Computed values

1. BaCd₄La (space group F-43m): PET-OMat-S (machine-learned potential) average volume per atom 28.6 Å^3/atom
2. BaMg₂O₃ (space group Immm), P = 8 GPa: rMS-RPBEl average volume per atom 12.8 Å^3/atom
3. CdZn₅Se₂Te₄ (space group P3m1): DFT-PBEsol average volume per atom 27.0 Å^3/atom
4. CsRb2InBrCl3 (space group Pm): PET-OMat-S (machine-learned potential) average volume per atom 39.8 Å^3/atom
5. Tl₂NbIO₆ (space group R3m): DFT-PBEsol average volume per atom 15.3 Å^3/atom
6. HgInBr (space group F-43m): DFT-HSE06 average volume per atom 36.9 Å^3/atom
7. InGaAs2 (space group Cmmm): DFT (LDA) average volume per atom 26.5 Å^3/atom
8. KSrBiBr₆ (space group P312): DFT-HSE06 average volume per atom 40.7 Å^3/atom
9. Be₂Zn₃Se₄Te (space group Imm2): DFT-PBEsol average volume per atom 21.1 Å^3/atom
10. CoFeSb (space group P4/nmm): DFT-HSE06 average volume per atom 16.1 Å^3/atom
11. ScHfSnN (space group P-3m1): HSE12+SOC average volume per atom 16.6 Å^3/atom
12. Ba₄PbO₅ (space group I4): SevenNet-l3i5 (machine-learned potential) average volume per atom 21.5 Å^3/atom
13. Ga₂CS (space group I-42d): PET-OMat-S+D3(BJ) (machine-learned potential) average volume per atom 15.8 Å^3/atom
14. BaAgI₂Br (space group C2): DFT-r2SCAN average volume per atom 39.4 Å^3/atom
15. Nb₅Rh (space group P2/m): DFT-HSE06 average volume per atom 17.0 Å^3/atom
16. PtNiSi (space group P4/nmm): PET-OMat-S (machine-learned potential) average volume per atom 12.9 Å^3/atom